Simulation summary

With r2SCAN, we obtain for CoAuSn [I4/mmm] (at 6 GPa) a change in volume of -3.995 %.

With RPA@r²SCAN, we obtain for BrI [F-43m] (remark: doubtful: it includes the strain energy of another functional's geometry) a formation energy of 0.63 eV/atom. Measurements on BrI (Cmc21) find a formation enthalpy of -10.5 kJ/mol (298 K).

With PET-OMAD-S+D3(BJ) (machine-learned potential), we obtain for B5PAs2Sb2 [I-4m2] a bulk modulus of 131 GPa.

With LDA, we obtain for Hf2FeIr3 [Cmmm] (+0.75% uniaxial strain parallel to [001]) a net magnetic moment of 0.28 μB/atom.

With r²SCAN+rVV10, we obtain for C24H10F24N10Ir2 [P-1] a calculated smallest direct gap of 3.301 eV.

Calculations on Zn2HgSe3 [P1] with DD-r²SCANH yield a calculated band gap of 1.10 eV.

Calculations on La2Zn3Hg5 [C2] with MACE-MPA-0 (machine-learned potential) yield a formation energy of -0.26 eV/atom.

Calculations on gadolinium cuprate [I4/mmm] (at 2 gigapascals) with PBEsol+DMFT yield a largest lasting moment of a d shell in the paramagnet of 0.203 μB, a largest instantaneous moment of a d shell of 0.783 μB and a mass enhancement of the quasiparticles of 1.877.